RPBE//r²SCAN+rVV10 gives the reaction Si(nBu)(OH)3 → Si(nBu)(OH)2* + OH* (Si(nBu)(OH)3 = butyltrihydroxysilane) on bare W(110) (1.13 nm² cell) (remark: not checked against measurements) a ΔE<sub>r</sub> for forming the adsorbed products from the non-interacting reactants, with the surface annealed of -0.61 eV.

r2SCAN gives the 12 non-hydroxyl O atoms (those within 4 Å of the defect) at interstitial H (charge -1; as a hydroxyl; nearest metals Ga at 2.4 Å, In at 2.7 Å, Ga at 2.7 Å, In at 2.9 Å and Ga at 3.2 Å) in a-InGaZnO<sub>4</sub> (cooling rate 3 K/ps) (remark: not checked against measurements; a learned potential made the glass; it may ionize in a larger cell; metals trap two of the electrons, and in HSE06 such forms are almost never as stable as charge +1; without the cell's charged background, about 0.2 eV higher per unit of positive charge) a mean O 1s binding energy shift in the initial-state approximation, relative to the same atoms without the defect of -0.03 eV.

CCSD(T)//ωB97X-D3(BJ) gives the unimolecular decomposition of GaH<sub>2</sub>Cl(g) to GaHCl(g) and H(g) (remark: not checked against measurements) a BDE(0 K) of 3.35 eV.

HSE06-D3(BJ)//r²SCAN+rVV10 gives the reaction SiH2* → SiH* + H* (decomposition of an adsorbed fragment; the group's H moves to a surface Si atom that is two bonds from its site) bridging the two atoms of one dimer (Si and Si) on Si(001)-(2×1), otherwise clean, 1 subsurface P atom under the site (2.36 nm² supercell) (remark: r2SCAN+rVV10 missed its lab check on barriers) an activation energy barrier (E<sub>a</sub>) of 0.82 eV and an activation energy for the back reaction of 0.87 eV.

r²SCAN on r²SCAN+rVV10 geometries predicts that the reaction Mg-O + H2O → Mg-OH + H-O of one molecule with one Mg-O bond in a-MgSiO<sub>3</sub> (at one 1.97 Å bond picked for a low transition state and for a low product, with the attacked Mg bonded to 4 O, and the leaving O to 1 Si and 2 Mg at angles of 91° and 141° to the bond) (remark: barely checked against measurements; a learned potential made the glass; other bonds change too; probably about 0.2 eV too low, to judge by coupled cluster on molecules; the search is unsure in glasses with a metal; the attacked bond doesn't fully break; a higher saddle may lie on the way) has a transition state energy E<sub>TS</sub> (referenced to the free gas and pristine glass) of -0.54 eV and an activation energy relative to the molecule's lowest-energy state next to the bond of 0.81 eV.

HISS predicts that a Mo<sub>Hf</sub> center in baddeleyite-type HfO<sub>2</sub> (overall spin moment 2 μB when the defect charge is 0, 3 μB when it is -1) (remark: the host also self-traps holes; from an extrapolated curve; such barriers missed their lab check, and real ones can be far lower) has a height of the crossing point above the initial-state minimum in the configuration coordinate diagram, hole capture at q = -1 of 2.26 eV.

HSE06+rVV10 on r²SCAN+rVV10 geometries gives one K atom on free-standing pristine monolayer 1H-WS2 (remark: not checked against measurements) an out-of-plane migration barrier through the layer from the landing site of 11.51 eV.

RPBE predicts that Al substituting for Si at the Σ11 (113)[1-10] symmetric tilt grain boundary in fluorite NiSi2 (one solute atom per 0.72 nm²) (remark: not checked against measurements) has a solute-induced change in the work of separation per solute atom in the Rice-Wang model, lowest-energy site on either fracture surface (negative = embrittling) of 0.35 eV.

RPBE//rev-vdW-DF2 predicts that the reaction ScCp2Cl* → ScCp2* + Cl* on Al/Sc-terminated Al3Sc(111) has a transition-state energy relative to the adsorbed reactant of 0.49 eV and an E<sub>TS</sub> relative to the gas-phase reactant of 0.32 eV.

PBE0-D3(BJ) predicts that gaseous Y(SMe)3 has a dipole moment of 0.04 D, an energy of the highest-lying occupied molecular orbital of -6.78 eV, a theoretical HOMO-LUMO separation of 4.79 eV, a ZPE correction to the electronic energy of 303.7 kJ/mol, a standard molar entropy S°_m(298 K) of 479 J/(mol K) and a harmonic wavenumber of the most intense infrared absorption of 365 cm-1.

HSE06 on r²SCAN geometries gives a Ga atom (bonded to 5 O; 2.83 Å from the defect) at an O vacancy holding one H (charge +1; as H on metal; the missing O was bonded to 3 Ga; nearest metals Ga at 1.8 Å, Ga at 2.3 Å, Ga at 2.8 Å, Ga at 3.0 Å and Ga at 3.1 Å) in amorphous indium gallium zinc oxide with an atomic ratio of In:Ga:Zn = 1:4:1 (remark: such values missed their lab check; a learned potential made the glass) a ⁷¹Ga quadrupolar coupling constant C_Q of -15.6 MHz.

r²SCAN+rVV10//rev-vdW-DF2 gives the reaction Mo(NH)Br2* + H* → Mo(NH)Br* + HBr* on Mo/N-terminated β-Mo2N(001) (remark: this method puts whole depositions too far uphill) a reaction energy with each species adsorbed separately of 1.83 eV.

r²SCAN ΔSCF on r²SCAN+rVV10 geometries predicts that a surface O atom (bonded to Zr, and to Hf of the adsorbate; accepting an H bond from O; 0.3 Å above the adsorbate-free surface's top heavy atom) beside the adsorbed product of the step O-Hf(C5H5)(NMe2)2* + H2O → O-Hf(C5H5)(NMe2)(OH)* + HNMe2 (earlier: HfCp(NMe2)3 binds at O-H and loses NMe2 as HNMe2) on hydroxylated monoclinic ZrO2(-111), with 4.5 bridging OH per nm² (coverage 0.75 per nm²) (remark: its lab check passed, but had no case like this; the product may have lower forms) has an O 1s BE (vs. E<sub>vac</sub> of the adsorbate-free surface, one-point calibration to experiment) of 534.21 eV, an O 1s binding energy shift relative to the substrate peak of -0.45 eV, an initial-state part of BE(O 1s) − BE(substrate O 1s) of -0.47 eV and a core-hole screening contribution to the O 1s BE shift relative to the substrate signal of 0.02 eV.

harmonic transition-state theory on RPBE//rev-vdW-DF2 predicts that H transfer from adsorbed cyclo[C(CH)CCHCHCH] to the Si-terminated IrSi(011) surface (indexed with b < a < c) to form adsorbed cyclo[C(CH)CCCHCH] has a lg(k<sub>fwd</sub>/s⁻¹) at 200 °C of 0.1, a lg(k<sub>fwd</sub>/s⁻¹) at 300 °C of 2.3, a lg(k<sub>fwd</sub>/s⁻¹) at 400 °C of 3.9 and a log10 of the reverse rate constant in s⁻¹ at 300 °C, per site at unit coverages of 4.4.

r²SCAN+rVV10//rev-vdW-DF2 gives CHCHCHCC on Ni/Si-terminated NiSi(111) (remark: the same calculation in rev-vdW-DF2 missed its lab check) a formation energy (reference species: CH<sub>4</sub>(g), H<sub>2</sub>(g)) of 6.62 eV.

ωB97M-V//r²SCAN+rVV10 gives bis(ethylcyclopentadienyl)ruthenium adsorbed on a full inhibitor layer of pivalic acid (bound by tBuCOOH + NH2* → C5H9O2* + NH3; 3.4 per nm²) on non-crystalline Si<sub>3</sub>N<sub>4</sub> with 4.3 surface NH<sub>2</sub> and 4.3 surface NH per square nanometer (surface cell area 1.16 nm²) (remark: not checked against measurements; one patch of a glass that a learned potential made; the slab has a lower form) an adsorption energy of the intact molecule, negative when bound of -0.73 eV.